DFT results

We ran PBE+D3 on InS (P63/mmc) (remark: doubtful: it includes the strain energy of another functional's geometry) and found that its formation energy is -0.61 eV per atom. Experimentally, InS (Pnnm) has a formation enthalpy of -138.1 kJ/mol, or -0.7157 eV/atom (298.15 K).